Simulation summary

According to ωB97M-V//r2SCAN+rVV10, the reaction Si3H8(g) + H* → Si2H5* + SiH4(g) (exchange with a surface group; the molecule's Si atom gives one of its own H atoms to the leaving group, and takes the surface's) at a surface Ge atom on H-covered Ge(001)-2×1 (2.56 nm² cell) (remark: not checked against measurements) has an activation energy from the adsorbed state of 1.94 eV, a saddle-point energy relative to the separated reactants of 1.32 eV, an activation energy of the reverse reaction starting from the adsorbed products of 2.18 eV and an overall kinetic barrier for reaction and desorption (largest cumulative climb between any state and a later one) of 1.94 eV.
According to HSE06-D3(BJ)//r2SCAN+rVV10, the reaction O-H* + O-ZrCl3* → (O)2ZrCl2* + HCl (later ligand exchange; following O-H* + ZrCl4 → O-ZrCl3* + HCl; the grafted Zr is bonded to two O and one OH of the surface) on hydroxylated monoclinic HfO2(-111), with 2.3 terminal OH and 2.3 bridging OH per nm² (1.31 nm² cell) (remark: r2SCAN+rVV10 missed its lab check on barriers; a lower path may exist) has an activation energy Ea of 1.70 eV, an Ea,rev (from adsorbed products) of 0.17 eV and an overall kinetic barrier (largest E_later − E_earlier over all pairs of states, counting desorption) of 2.15 eV.
According to r2SCAN on r2SCAN+rVV10 geometries, the reaction Zn-O + H2O → Zn-OH + H-O of one molecule with one Zn-O bond in amorphous ZnSnO3 (at one 2.06 Å bond picked as typical, with the attacked Zn bonded to 5 O, and the leaving O to 2 Sn and 2 Zn at angles of 104°, 109° and 110° to the bond) (remark: barely checked against measurements; a learned potential made the glass; other bonds change too; probably about 0.2 eV too low, to judge by coupled cluster on molecules; the search is unsure in glasses with a metal; the highest of 2 saddles; the H passes by way of another atom; a higher saddle may lie on the way) has an activation barrier ΔE‡ referenced to the molecule's most stable precursor state at the bond of 0.34 eV.
At the r2SCAN+rVV10 level, the reaction Ga(CH3)3(g) → Ga(CH3)2* + CH3* (dissociative adsorption; Ga(CH3)2 goes to the Sb atom and CH3 to the Al atom) at two bonded surface atoms (bare Al and bare Sb) on clean AlSb (110) (1.61 nm² surface cell) (remark: this method missed its lab check on barriers; a lower path may exist; no saddle was found) shows an Ea from the start of the path of 0.00 eV.
According to r2SCAN+rVV10, the etch step (*Si)2(*SiH)GeH → the surface without it + GeH2(g) (GeH2 leaving, with its neighbour's H) on Si0.5Ge0.5(100)-(2×1), with one H on each dimer atom (at the Ge that starts bonded to H at 1.54, Si at 2.40, Si at 2.41 and Si at 2.44 Å, whose 2.41 Å bond breaks, whose 2.40 Å bond breaks, whose 2.44 Å bond breaks, 1.22 nm² cell) (remark: this method missed its lab check on barriers; for the first to leave a perfect terrace; one random arrangement of the alloy; the products lie above the transition state; the saddle covers only part of the step) has a reaction barrier height of 1.58 eV.
According to r2SCAN+rVV10, the reaction GeH4(g) → GeH3* + H* (dissociative adsorption; GeH3 goes to the Al atom and H to the As atom) at two bonded surface atoms (bare Al and bare As) on bare AlAs(110) (1.36 nm² supercell) (remark: this method missed its lab check on barriers) has an activation energy from the adsorbed state of 1.07 eV, a relative energy of the TS (separated reactants = 0) of 0.61 eV and a ΔE‡_rev of 0.63 eV.
According to RPBE//r2SCAN+rVV10, the etch step H(g) → H (on the site's own Si), with the surface's Si-C parted (the first reaction of H• near the Si-O back bond of (*CH2)2(*O)SiF; CH2 in place of two of the site's O neighbours) on α-cristobalite SiO2 cut along the (101) plane and hydroxylated to 4.9 Q³ Si–OH groups per nm² (1.63 nm² surface cell) (remark: r2SCAN+rVV10 missed its lab check on barriers; another bond may react more easily; semilocal DFT tends to lower or remove radicals' barriers) has an activation energy from the adsorbed state of 0.73 eV, a relative TS energy (separated reactants = 0) of 0.71 eV and a ΔE‡_rev of 0.32 eV.
At the RPBE//r2SCAN+rVV10 level, the reaction Zn(CH3)2(g) → ZnCH3* + CH3* (dissociative adsorption; ZnCH3 goes to the P atom and CH3 to the In atom) at two top atoms that face each other across a trough (bare In and bare P) on clean InP(110) (1.47 nm² cell) (remark: r2SCAN+rVV10 missed its lab check on barriers) shows an activation energy from the adsorbed state of -0.16 eV, a saddle-point energy relative to the separated reactants of 0.15 eV, a backward reaction barrier of 0.19 eV and an effective energy barrier (largest climb from any state to any later state on the path) of 0.31 eV.
At the HSE06-D3(BJ)//r2SCAN+rVV10 level, the reaction O-H* + Ta(NMe2)5 → O-Ta(NMe2)4* + HNMe2 (first ligand exchange) on α-Al2O3(0001), chlorinated, 5.1 terminal Cl plus 5.1 bridging OH per nm² (1.37 nm² surface cell) (remark: r2SCAN+rVV10 missed its lab check on barriers; a higher saddle may lie on the way) shows a barrier height with respect to an intermediate of 4.09 eV, a saddle-point energy relative to the separated reactants of 1.35 eV and an activation energy of the reverse reaction starting from an intermediate of 3.18 eV.
At the HSE06-D3(BJ)//r2SCAN+rVV10 level, the etch step ClF3(g) → ClF (near the surface, with no covalent bond to it) + F (held as an anion, near the surface but with no covalent bond to it) + F (on the site's own Si), with the surface's Si-Si parted (the first reaction of ClF3 near the Si-Si dimer bond of (*Si)2(*SiCl)SiCl) on Cl-terminated Si(100)-(2×1) (one Cl per dimer atom) (1.18 nm² surface cell) (remark: r2SCAN+rVV10 missed its lab check on barriers; a spin crossing wasn't calculated; another bond may react more easily; the path was followed in a higher electronic state) shows an activation energy from the adsorbed state of 0.40 eV, a relative TS energy (separated reactants = 0) of 0.34 eV, a ΔE‡_rev of 1.06 eV and an overall reaction barrier, taken as the greatest climb from any state to one after it of 0.40 eV.
At the r2SCAN on r2SCAN+rVV10 geometries level, the reaction Ti-O + CH3OH → Ti-OCH3 + H-O of one molecule with one Ti-O bond in non-crystalline TiO2 (at the bond with the most stable TS found) (remark: barely checked against measurements; a learned potential made the glass; probably about 0.2 eV too low, to judge by coupled cluster on molecules; the search is unsure in glasses with a metal; the molecule may have easier ways to react; the attacked bond doesn't fully break) shows an activation barrier ΔE‡ referenced to the molecule's most stable precursor state at the bond of 0.20 eV.
According to ωB97M-V//r2SCAN+rVV10, the ligand transfer F* + NbCl5 → Cl* + NbFCl4, which hands Cl to a top Zn atom (originally bonded to 5 F) on ZnF2(110) (1.65 nm² surface cell) (remark: r2SCAN+rVV10 missed its lab check on barriers; a higher saddle may lie on the way; a lower path may exist; the saddle may be that of another motion) has an activation energy from the adsorbed state of 0.60 eV, a transition-state energy vs. reactants at infinite separation of -1.09 eV and an Ea,rev (from the adsorbed products) of 0.77 eV.
At the r2SCAN+rVV10 level, the ligand transfer F* + SiCl2(CH3)2 → Cl* + SiFCl(CH3)2, which hands Cl to a top Si atom (originally bonded to 3 N and 1 F) on (0001)-oriented β-Si3N4 with a mixed surface termination of F (6.0 per nm²) and NH (6.0 per nm²) (1.50 nm² surface cell) (remark: this method missed its lab check on barriers) shows an activation energy from the adsorbed state of 2.21 eV, a transition-state energy vs. reactants at infinite separation of 1.79 eV, an Ea,rev (from the adsorbed products) of 2.14 eV and an overall barrier height with desorption, max(Ej − Ei) for state j after state i of 2.21 eV.
According to rev-vdW-DF2//r2SCAN+rVV10, the reaction O-H* + AlCl3 → O-AlCl2* + HCl (first ligand exchange) on OH-terminated β-Ga2O3(010) with 5.8 terminal OH/nm² plus 5.8 bridging OH/nm² (1.37 nm² surface cell) (remark: r2SCAN+rVV10 missed its lab check on barriers; a lower path may exist; the saddle may be that of another motion) has a barrier height with respect to an intermediate of 1.00 eV, a saddle-point energy relative to the separated reactants of -1.81 eV and an activation energy of the reverse reaction starting from an intermediate of 1.00 eV.
According to r2SCAN+rVV10, the ligand transfer F* + ZrCl4 → Cl* + ZrFCl3, which hands Cl to a top La atom (originally bonded to 9 F) on LaF3(0001) (1.33 nm² surface cell) (remark: this method missed its lab check on barriers; a higher saddle may lie on the way; a lower path may exist) has an activation energy from the adsorbed state of 0.59 eV, a transition-state energy vs. reactants at infinite separation of -1.54 eV, an Ea,rev (from the adsorbed products) of 0.56 eV and an overall barrier height with desorption, max(Ej − Ei) for state j after state i of 1.77 eV.
According to r2SCAN on r2SCAN+rVV10 geometries, the reaction Si-H + HCl → Si-Cl + H2 of one molecule with one Si-H bond in a-Si:H with C_H = 10 at.% (simulation cell: H12Si108) (chosen typical bond 1.49 Å, attacked Si 2×H + 2×Si, leaving H 1×Si) (remark: barely checked against measurements; a learned potential made the glass; probably about 0.2 eV too low, to judge by coupled cluster on molecules) has an activation barrier ΔE‡ referenced to the molecule's most stable precursor state at the bond of 0.08 eV.